DFT results

GGA-PBE run on CaGaGe (P63/mmc) finished: electronic density of states near the Fermi level (within about 0.4 eV) = 0.191 states/eV per atom
GGA-PBEsol run on VNbN2 (P-6, no. 174), neutral Nb on the vanadium site (site 2 of 3), simulation box of 36 atoms finished: electronic density of states near the Fermi level (within about 0.4 eV) = 0.173 states/eV per atom